DFT results

## Bi4Ge [I4/mmm]
GGA-PBE results
calculated bandgap energy: 0.00 eV

## LiCrSSe [R3m]
PET-OMat-S (machine-learned potential) results
E_f: -0.91 eV/atom

## InGaO3 [R3c], +1.5% uniaxial strain along [0001]
r²SCAN results
strain energy: 1.603 meV/atom
uniaxial stress (+ tensile, − compressive): 3.122 GPa

## Cd3S2Se [I4/mmm]
LDA results
calculated bandgap energy: 0.00 eV

## RuW7 [Im-3m], +1.6% uniaxial strain along [111], other dimensions held
GGA-PBEsol results
calculated bandgap energy: 0.00 eV

## CoNi4Cu5 [P-6m2], under biaxial strain of +1.5% in the (0001) plane
GGA-PBEsol results
mean density of states in a window of roughly ±0.2 eV centred on E_F: 0.931 states/eV per atom
degree of spin polarisation around E_F: -25.75 %
maximum spin magnetic moment on a single atom: 1.644 Bohr magnetons
strain energy: 5.754 meV/atom
average in-plane stress (tensile positive): 5.702 GPa

## Ag5InSn2 [Pmm2]
GGA-PBE results
lattice parameter a: 4.873 Å
unit-cell parameter b: 6.384 Å
c: 5.314 Å
density: 8.955 g/cm3
mean nearest-neighbour (NN) spacing: 2.992 Å
minimum first-shell distance around In: 3.001 Å

## Na2InPb [F-43m]
GGA-PBE results
remark: doubtful; without LO-TO splitting
highest-frequency Γ mode without LO–TO splitting: 122 1/cm